Calculated properties

formula & space group & functional & result & expt. \\
\hline
orthorhombic KO6ScSn2 & Pmm2 & GGA-PBE & density 4.931 g cm⁻³; average nearest-neighbor distance 2.097 Å; a 3.450 Å; cell parameter along the b axis 7.819 Å; lattice constant c 5.212 Å; mean Sn-site bond distance (CN = 5) 2.041 Å & - \\
rutile NbO2 & P42/mnm & GGA-PBEsol & density 5.941 g cm⁻³; average nearest-neighbor distance 2.010 Å; a 4.921 Å; lattice constant c 2.883 Å; mean Nb-site bond distance (CN = 6) 2.043 Å & density = 5.9 g/cm³ (rutile type), a = 4.82, c = 2.98 Å (C4 (rutile type)) \\
trigonal GeSSe & P3m1 & PBE+D3(BJ) & density 4.892 g cm⁻³; average nearest-neighbor distance 2.480 Å; a 3.507 Å; lattice constant c 5.854 Å; mean Ge-site bond distance (CN = 6) 2.495 Å & GeSSe (β): density = 3.6 g/cm³ (after shock compression) \\
cubic O6Sr2TiZr & Fm-3m & GGA-PBEsol & density 5.276 g cm⁻³; average nearest-neighbor distance 2.137 Å; a 8.024 Å; mean Sr-site bond distance (CN = 8) 2.838 Å & - \\